r²SCAN run on Dy₂HfO₅ [C2/c, monoclinic] finished: E_form = -3.83 eV per atom
optB86b-vdW run on InGeTe₃ [R-3, rhombohedral] finished: E_form = -0.17 eV per atom
r²SCANh run on Zn15PbSi16As16P16 [C2] finished: E_form = -0.31 eV per atom
r²SCAN+rVV10 run on EuBe₂N₂ [I4/mcm, tetragonal] finished: E_form = -1.29 eV per atom
optB86b-vdW run on SrSeO₃ [P2₁/m, monoclinic] finished: E_form = -2.04 eV per atom; vs experimental value: SrSeO3 (phase not stated): formation enthalpy -250.4 kcal/mol (298 K)
r²SCAN run on La₄Hf₃O₁₂ [R-3, rhombohedral] finished: E_form = -3.79 eV per atom
r²SCAN run on Ta₂₄Al₆C₁₈Cl [P-62m, hexagonal], non-spin-polarized finished: E_form = -0.56 eV per atom
PBEsol run on MoCr₄₇C₄₈ [P-62m, hexagonal] finished: E_form = -0.13 eV per atom
r²SCAN run on BaNiSi [P21/c] finished: E_form = -0.52 eV per atom
r²SCANh run on Mg₈Cd₄Zn₄SeS₁₅ [Cm, monoclinic] finished: E_form = -1.29 eV per atom
r²SCAN+rVV10 run on Hf2ZrN4 [Cmcm] finished: E_form = -1.93 eV per atom
r²SCAN run on Fe₆Ga₂Al [Cm, monoclinic] finished: E_form = -0.14 eV per atom
LDA run on Nb10C7 [C2/m] finished: E_form = -0.60 eV per atom
r²SCANh run on HgZn₁₅Nb₈N₂₄ [P1, triclinic] finished: E_form = -0.59 eV per atom
r²SCANh run on Ba₈Zn₁₅SnO₂₄ [Fmm2, orthorhombic] finished: E_form = -1.99 eV per atom
r²SCAN run on ZrRhCu₂ [Pmmn, orthorhombic] finished: E_form = -0.44 eV per atom